{"formula": "Li4MgOsO6", "sg": "C2", "xc": "r²SCAN", "ρ_calc [g cm⁻³]": 5.26, "energy above the lowest-energy combination of other phases [meV/atom]": 4, "cohesive energy (E_coh) [eV/atom]": 4.79}
{"formula": "Cs2TeOF4", "sg": "Cmcm", "xc": "GGA-PBE", "ρ_calc [g cm⁻³]": 4.17, "energy above the lowest-energy combination of other phases [meV/atom]": -61, "cohesive energy (E_coh) [eV/atom]": 3.75}